crystal; case; theory; remark; result
gaseous FeI(CO)2; name: dicarbonyliodoiron; ωB97M-V//ωB97X-D3(BJ); spin-contaminated; "Fe-centred 3d character of the orbital holding the additional electron in the structurally relaxed anion 49 %; C-centred 2p character of the orbital holding the additional electron in the structurally relaxed anion 30 %; O-centred 2p character of the orbital holding the additional electron in the structurally relaxed anion 17 %; rms radius of the added electron's orbital at the anion equilibrium geometry 1.6 Å"
gaseous Fe(C2Me2)(CO)3; name: (2-butyne)tricarbonyliron; ωB97M-V//ωB97X-D3(BJ); -; "Fe-centred 3d character of the orbital holding the additional electron in the structurally relaxed anion 63 %; C-centred 2p character of the orbital holding the additional electron in the structurally relaxed anion 18 %; C-centred 2s character of the orbital holding the additional electron in the structurally relaxed anion 10 %; weight of the relaxed anion's excess-electron orbital outside the span of the occupied free-atom shells 5 %; rms radius of the added electron's orbital at the anion equilibrium geometry 1.5 Å"